Simulation summary

Compound	Symmetry	Method	Remark	Formation enthalpy [eV atom⁻¹]	experiment
Nb2SnO6	No. 12	hybrid DFT (HSE06)	-	-2.44	-
Mg3ZnPt6Si2	No. 160	DFT (LDA)	doubtful: it includes the strain energy of another functional's geometry	-0.75	-
TiVMo2N4	No. 156	hybrid DFT (HSE06)	doubtful: it includes the strain energy of another functional's geometry	-0.85	-
Cu2SiSeTe2	No. 36	WC	doubtful: it includes the strain energy of another functional's geometry	0.01	-
Cs2Pt2NiSe4	No. 69	DFT (r2SCAN)	-	-0.83	-
Sc6IrAg5	No. 65	hybrid DFT (HSE06)	doubtful: it includes the strain energy of another functional's geometry	-0.45	-
Li2Ga2SeS3	C2	WC	doubtful: it includes the strain energy of another functional's geometry	-1.04	-
CaRuBN	No. 129	PET-OMAD-S (machine-learned potential)	-	-0.76	-
Ag2BiF8	No. 12	optB88-vdW	doubtful: it includes the strain energy of another functional's geometry	-1.65	-
LiSO3F	C2/m	mBEEF	doubtful: it includes the strain energy of another functional's geometry	-2.06	-
In2ZrTiF10	Cm	OFR2	doubtful: it includes the strain energy of another functional's geometry	-2.98	-
ordered GaP0.6As0.4	No. 44	DFT-PBEsol	-	-0.37	-
Zn2SnSeS3	No. 8	DFT (r2SCAN)	-	-0.71	-
RhCo2Ni	No. 156	hybrid DFT (HSE06)	doubtful: it includes the strain energy of another functional's geometry	-0.07	-
Ti2Mo3Si3	No. 72	DFT (LDA)	doubtful: it includes the strain energy of another functional's geometry	-0.62	-
BaSr4Ca	P4/mmm	r²SCAN+SOC	doubtful: it includes the strain energy of another functional's geometry	0.01	-
Ti2Pd2GaSb	I-42d	N12	-	-0.54	-
BaSrLa2Al4O12	No. 139	DFT-PBEsol	-	-3.09	-
AgPt3Au4Al8	P1	hybrid DFT (HSE06)	-	-0.66	-
FeCo3Pt4Ni6	No. 6	DFT (r2SCAN)	doubtful: it includes the strain energy of another functional's geometry	-0.01	-
Mn2CoPtNi8	P2/m	MACE-MPA-0 (machine-learned potential)	-	-0.07	-
β-In2S3	-	r²SCAN+rVV10	-	-0.84	formation enthalpy -356 kJ/mol, or -0.738 eV/atom
Au2Ag	I4/mmm	optB86b-vdW	doubtful: it includes the strain energy of another functional's geometry	-0.04	-
TaMoRhCo	No. 69	DFT (LDA)	doubtful: it includes the strain energy of another functional's geometry	-0.22	-